| compound | space group | case | theory | remark | result |
|---|---|---|---|---|---|
| Al2SbBi | P-4m2, #115 | Se_Bi center, 25% Se doping | PBE | - | calculated electronic gap between occupied and empty levels 0.000 eV |
| Cd6S5Se | P3m1, #156 | As_S center (site 5 of 5), 20% As doping | PBE+D4 | - | calculated electronic gap between occupied and empty levels 0.000 eV |
| MoSeTe | P3m1 | neutral Te vacancy (site 1 of 4), 36-atom cell | rev-vdW-DF2 | - | calculated electronic gap between occupied and empty levels 0.019 eV |
| SnPb3SeTe3 | P4/mmm, #123 | Bi_Se center, 1 in every 4 substituted | PBEsol | - | calculated electronic gap between occupied and empty levels 0.000 eV |
| SnGe4Si | P3m1, #156 | Al_Si center, 1 in every 4 substituted | PBE | - | calculated electronic gap between occupied and empty levels 0.000 eV |
| Ga3PAs2 | P3m1, #156 | neutral V_Ga center (site 6 of 6), 36-site supercell | HSE06 | doubtful: the moment doesn't fit the electron count, so bands are partly filled on this k-mesh | calculated electronic gap between occupied and empty levels 0.000 eV; net magnetic moment of the simulation cell (spin only) 2 μ_B; largest atomic spin magnetic moment 0.287 μ_B |
| ordered MoS0.25Te1.75 | P3m1, #156 | neutral Te_i center, 36-site supercell | r²SCAN | - | calculated electronic gap between occupied and empty levels 0.000 eV |
| CrSiTe3 | - | neutral Si_Cr center in a sheet, 30-site supercell | LDA+U | doubtful: the moment doesn't fit the electron count, so bands are partly filled on this k-mesh | calculated electronic gap between occupied and empty levels 0.000 eV |
| GaIn2SbAs2 | P3m1, #156 | - | HSE06 | - | calculated electronic gap between occupied and empty levels 0.168 eV |
| ordered Si0.5Ge0.5 | Cc, #9 | P_Si center (next to 3 Ge and 1 Si), 16.7% P doping | PBEsol | - | calculated electronic gap between occupied and empty levels 0.000 eV |
| Sc5AlN6 | C2/m | - | PW91 | - | calculated electronic gap between occupied and empty levels 0.189 eV |
| Ga3AsSb2 | Cmc21, #36 | Si_Ga center (site 2 of 3), 16.7% Si doping | PBE | - | calculated electronic gap between occupied and empty levels 0.000 eV |
| MoWTe4 | P-6m2 | neutral W-on-Te antisite (next to 3 W), 24-atom cell | rev-vdW-DF2 | - | calculated electronic gap between occupied and empty levels 0.000 eV |
| Ge3SSeTe | P3m1, #156 | neutral V_S center, 24-site supercell | r²SCAN | - | calculated electronic gap between occupied and empty levels 0.000 eV |
| Ge2Si5 | Imma, #74 | C_Ge center, 25% C doping | GFN1-xTB (tight binding) | - | calculated electronic gap between occupied and empty levels 0.193 eV |
| Tl3VSe4 | I-43m | P substituting for Se, 12.5% P | PBE0 | - | calculated electronic gap between occupied and empty levels 0.000 eV |
| ordered W0.5Mo0.5SeTe | P-6m2, #187 | neutral V_Se center, 24-site supercell | rev-vdW-DF2 | - | calculated electronic gap between occupied and empty levels 0.000 eV |
| ordered In0.5Ga0.5P0.5As0.5 | C222, #21 | Sn_Ga center, at a (110) biaxial strain of -2.4% (ordered structure's axes), site fraction 1/8 | PBEsol | - | calculated electronic gap between occupied and empty levels 0.000 eV |
| soda niter (NaNO3) | - | Hg_Na center, 1 in every 8 substituted | mBJ | - | calculated electronic gap between occupied and empty levels 2.107 eV |
| AlGaInAs3 | P3m1, #156 | neutral As_Ga center, 24-site supercell | RPBE | - | calculated electronic gap between occupied and empty levels 0.000 eV |
| Ge2Si | P3m1 | neutral Ge-on-Si antisite (site 4 of 4), 48-atom cell | PBEsol | - | calculated electronic gap between occupied and empty levels 0.046 eV |
| V2Mn2O7 | C2/m, #12 | Ru_V center, 1 in every 6 substituted | PBEsol | - | calculated electronic gap between occupied and empty levels 0.000 eV |
| ordered Sn0.5Ge1.5SiN4 | Pm, #6 | neutral V_N center (site 4 of 8), 28-site supercell | LAK | - | calculated electronic gap between occupied and empty levels 0.000 eV |
| TiSnS3Se | P3m1 | Bi substituting for Sn, 1 in 4 | r2SCAN0 | doubtful: the step to a band edge, which was taken from another method's bands, may not hold here | calculated electronic gap between occupied and empty levels 0.000 eV |
| ordered Sn0.5Ge0.5Se0.5Te0.5 | R3m, #160 | neutral Sn_Ge center, 28-site supercell | HSE06@PBE | doubtful: the step to a band edge, which was taken from another method's bands, may not hold here | calculated electronic gap between occupied and empty levels 0.067 eV |
| ZnGeP2 | P-4m2, #115 | - | PBEsol | - | calculated electronic gap between occupied and empty levels 0.121 eV |
| ordered In0.5Ga0.25Al0.25Sb | P-4m2, #115 | neutral Sb_Ga center, 32-site supercell | PBE | - | calculated electronic gap between occupied and empty levels 0.000 eV |
| ordered In0.25Al0.75As0.25Sb0.75 | R3m, #160 | Hg_In center, 1 in every 4 substituted | PBEsol | doubtful: the moment doesn't fit the electron count, so bands are partly filled on this k-mesh | calculated electronic gap between occupied and empty levels 0.000 eV |
| ordered In0.75Ga0.25Sb | P-43m, #215 | - | r²SCAN | - | calculated electronic gap between occupied and empty levels 0.111 eV |
| In6P3AsSb2 | P3m1, #156 | neutral V_Sb center (site 2 of 2), 36-site supercell | HSE06 | doubtful: the moment doesn't fit the electron count, so bands are partly filled on this k-mesh | calculated electronic gap between occupied and empty levels 0.000 eV; net magnetic moment of the simulation cell (spin only) 0.500 μ_B; largest atomic spin magnetic moment 0.060 μ_B |
| ordered W0.5Mo0.5Se1.75Te0.25 | P3m1, #156 | Bi_Mo center (next to 6 Se), 1 in every 6 substituted | LDA | - | calculated electronic gap between occupied and empty levels 0.000 eV |
| ordered K2.5Na0.5SbO4 | P2, #3 | N_O center (site 2 of 4), 12.5% N doping | HSE06@PBE | - | calculated electronic gap between occupied and empty levels 2.661 eV; net magnetic moment of the simulation cell (spin only) 1 μ_B; largest atomic spin magnetic moment 0.296 μ_B |